Ga$_{2}$B$_{2}$P$_{3}$Sb [#160] / PBEsol / elastic stiffness constant C$_{13}$: 43.66 GPa / elastic stiffness constant C$_{33}$: 239.7 GPa / elastic stiffness constant C$_{44}$: 58.95 GPa / Hill-averaged Poisson ratio: 0.222 / Vickers hardness H$_{V}$ from an empirical formula: 10.34 GPa / aggregate compressional wave velocity V$_{P}$: 6.525 km/s
AgKF$_{6}$ [#166] / PBEsol / elastic stiffness constant C$_{13}$: 8.41 GPa / elastic stiffness constant C$_{33}$: 42.06 GPa / elastic stiffness constant C$_{44}$: 4.74 GPa / Hill-averaged Poisson ratio: 0.329 / aggregate compressional wave velocity V$_{P}$: 2.715 km/s / transverse sound velocity v$_{t}$ of the polycrystalline aggregate: 1.370 km/s
Ni2AgGe [P4/mmm] / PBEsol / elastic stiffness constant C$_{13}$: 169.8 GPa / elastic stiffness constant C$_{33}$: 185.4 GPa / elastic stiffness constant C$_{44}$: 91.16 GPa / Hill-averaged Poisson ratio: 0.397 / aggregate compressional wave velocity V$_{P}$: 4.804 km/s / transverse sound velocity v$_{t}$ of the polycrystalline aggregate: 1.986 km/s
Al$_{3}$P$_{2}$As [#119] / PBEsol / elastic stiffness constant C$_{13}$: 62.25 GPa / elastic stiffness constant C$_{33}$: 120.3 GPa / elastic stiffness constant C$_{44}$: 56.06 GPa / Hill-averaged Poisson ratio: 0.275 / Vickers hardness H$_{V}$ from an empirical formula: 6.540 GPa / aggregate compressional wave velocity V$_{P}$: 7.024 km/s
Mg2PbZnSe4 [I-42m] / LDA / elastic stiffness constant C$_{13}$: 46.71 GPa / elastic stiffness constant C$_{33}$: 41.56 GPa / elastic stiffness constant C$_{44}$: 12.01 GPa / Hill-averaged Poisson ratio: 0.448 / aggregate compressional wave velocity V$_{P}$: 3.277 km/s / transverse sound velocity v$_{t}$ of the polycrystalline aggregate: 1.009 km/s
MgAcSnBr [R-3m] / rVV10 / elastic stiffness constant C$_{13}$: 29.40 GPa / elastic stiffness constant C$_{33}$: 35.64 GPa / elastic stiffness constant C$_{44}$: 24.22 GPa / Hill-averaged Poisson ratio: 0.283
RhZrHf$_{2}$ [#123] / SG4 / elastic stiffness constant C$_{13}$: 98.46 GPa / elastic stiffness constant C$_{33}$: 176.1 GPa / elastic stiffness constant C$_{44}$: 75.40 GPa / Hill-averaged Poisson ratio: 0.317 / aggregate compressional wave velocity V$_{P}$: 4.187 km/s / transverse sound velocity v$_{t}$ of the polycrystalline aggregate: 2.170 km/s
BiGa$_{2}$Ir$_{4}$Nb$_{4}$Sb [#82] / HSEsol / elastic stiffness constant C$_{13}$: 155.7 GPa / elastic stiffness constant C$_{33}$: 296.0 GPa / elastic stiffness constant C$_{44}$: 91.41 GPa / Hill-averaged Poisson ratio: 0.321 / aggregate compressional wave velocity V$_{P}$: 5.127 km/s / transverse sound velocity v$_{t}$ of the polycrystalline aggregate: 2.634 km/s
ZnAuTa$_{2}$ [#123] / PBEsol / elastic stiffness constant C$_{13}$: 159.2 GPa / elastic stiffness constant C$_{33}$: 268.4 GPa / elastic stiffness constant C$_{44}$: 130.1 GPa / isotropically averaged Drude plasma energy: 5.806 eV / free-carrier plasma energy in the ab plane: 6.513 eV / c-axis unscreened plasma energy: 4.037 eV
Hf2CN4 [P-3m1] / PBEsol / elastic stiffness constant C$_{13}$: 115.4 GPa / elastic stiffness constant C$_{33}$: 338.7 GPa / elastic stiffness constant C$_{44}$: 16.15 GPa / Hill-averaged Poisson ratio: 0.412 / aggregate compressional wave velocity V$_{P}$: 5.172 km/s / transverse sound velocity v$_{t}$ of the polycrystalline aggregate: 2.001 km/s
HfInNaF$_{6}$ [#149] / PBEsol / elastic stiffness constant C$_{13}$: 15.50 GPa / elastic stiffness constant C$_{33}$: 21.00 GPa / elastic stiffness constant C$_{44}$: 8.41 GPa / Hill-averaged Poisson ratio: 0.344 / aggregate compressional wave velocity V$_{P}$: 2.734 km/s / transverse sound velocity v$_{t}$ of the polycrystalline aggregate: 1.333 km/s
ordered PdAl$_{0.5}$Ga$_{0.5}$ [#123] / HSE12 / elastic stiffness constant C$_{13}$: 146.4 GPa / elastic stiffness constant C$_{33}$: 210.2 GPa / elastic stiffness constant C$_{44}$: 70.29 GPa / Hill-averaged Poisson ratio: 0.368 / aggregate compressional wave velocity V$_{P}$: 5.052 km/s / transverse sound velocity v$_{t}$ of the polycrystalline aggregate: 2.309 km/s
Zn$_{2}$Fe$_{2}$Ge [#164] / HSE06 / elastic stiffness constant C$_{13}$: 28.59 GPa / elastic stiffness constant C$_{33}$: 192.8 GPa / elastic stiffness constant C$_{44}$: 38.28 GPa / largest local magnetic moment (spin contribution): 2.930 μB / Hill-averaged Poisson ratio: 0.268 / aggregate compressional wave velocity V$_{P}$: 4.775 km/s
Mg4Zn2S3Se3 [P3m1] / r2SCAN / elastic stiffness constant C$_{13}$: 38.93 GPa / elastic stiffness constant C$_{33}$: 101.4 GPa / elastic stiffness constant C$_{44}$: 17.94 GPa / Hill-averaged Poisson ratio: 0.336 / aggregate compressional wave velocity V$_{P}$: 5.124 km/s / transverse sound velocity v$_{t}$ of the polycrystalline aggregate: 2.544 km/s
AgNaC$_{2}$ [#123] / LDA / elastic stiffness constant C$_{13}$: 4.97 GPa / elastic stiffness constant C$_{33}$: 478.9 GPa / elastic stiffness constant C$_{44}$: 3.84 GPa / Hill-averaged Poisson ratio: 0.291
CdNi$_{6}$Ti [#123] / PBEsol / elastic stiffness constant C$_{13}$: 156.2 GPa / elastic stiffness constant C$_{33}$: 263.5 GPa / elastic stiffness constant C$_{44}$: 112.2 GPa / largest local magnetic moment (spin contribution): 0.248 μB / Hill-averaged Poisson ratio: 0.311 / aggregate compressional wave velocity V$_{P}$: 5.804 km/s